Computed values

compound & symmetry & case & method & workfunction [eV] \\
\hline
Ni₂TbB₂C & I4/mmm, tetragonal & (001) surface plane, B termination above 2 Ni & r2SCAN & 5.58 \\